Calculated properties

At the r2SCAN level, a Ti dopant on a Mo site in 2H-MoS2 (2H polytype, at the measured lattice, charge 0) shows an average net Bader charge of 6 sulfur atoms at a distance of 2.4 Å from the defect centre of -0.71 e, an average net Bader charge of 6 molybdenum atoms at a distance of 3.2 Å from the defect centre of 1.25 e and an average net Bader charge of 3 sulfur atoms at a distance of 4.0 Å from the defect centre of -0.63 e.